DFT results

Calculations on Ca3AsIBr2 in P4/mmm with DFT (r2SCAN) yield an average volume per atom of 31.3 Å³/atom.